| crystal | symmetry | system | method | result |
|---|---|---|---|---|
| Al2S3 | R-3c | +3% biaxial strain in the (0001) plane | PBE | E(ε) − E(0) 19.25 meV atom⁻¹; average in-plane stress (σ<sub>xx</sub> + σ<sub>yy</sub>)/2 (tensile > 0) 5.657 GPa |
| HfWCN | R3m | - | r2SCAN | DOS within ~0.2 eV of E<sub>F</sub> 0.301 states/eV per atom; mean Fermi velocity ⟨v<sub>F</sub>⟩ 6.483 10⁵ m/s |
| MoFeB<sub>2</sub> | Pmc2<sub>1</sub> | - | MACE-MPA-0 (machine-learned potential) | lowest ω<sub>opt</sub>(Γ) (< 0 if imaginary) 111.1 cm^-1 |
| Li<sub>2</sub>BiNbO<sub>6</sub> | R-3 | - | LDA (VWN) | effective mass of electrons 0.77 mₑ |
| CuAu-ordered GaAlAs<sub>2</sub> | - | under biaxial strain of -1% in the (001) plane | PET-OMAD-S (machine-learned potential) | V/N 22.6 Å³/atom |
| Cu3Au-type Ni<sub>3</sub>In | - | - | PET-OMat-S (machine-learned potential) | V/N 13.0 Å³/atom |
| CsCl-type YAu | - | - | r2SCAN | K<sub>0</sub> 94 GPa |
| TlSnCrF<sub>7</sub> | Cmcm | - | PBE+U | largest local spin magnetic moment μ<sub>spin</sub> 3.770 μB |
| Cd2ZnTe3 | Cm | -1% uniaxial strain along [001] | PBE | effective mass of electrons 0.06 mₑ |
| Ge<sub>4</sub>SSe<sub>7</sub> | C2 | under biaxial strain of +0.5% in the (010) plane | r²SCAN+D3(BJ) | effective mass of electrons 1.41 mₑ |
| GeSSe | Cc | -3% strain applied along the [001] axis | PBE | V/N 27.2 Å³/atom |
| HfZrTiN3 | Imm2 | +1.6% uniaxial strain along [100] | r2SCAN | V/N 11.2 Å³/atom |